Calculated properties

[DFT-PBEsol] TiSi₃O₈ (R-3m), -1.5% (11-20) biaxial strain: hole mass (harmonic mean over directions) = 1.481 m_e, energy relative to the unstrained cell = 5.281 meV/atom, mean in-plane stress, positive in tension = -2.844 GPa